DFT results

DFT-r2SCAN gives tetragonal Mg2 Sc1 Zn1 (001) (I4/mmm) a surface energy σ of 1.01 J/m^2.